Computed values

Formula  Space group  Case  Method  Density of states within about 0.2 eV of the Fermi energy [states/eV per atom]
Cu$_{2}$PdSn intermetallic  P2$_{1}$/m  +1% (001) biaxial strain  TPSS  0.352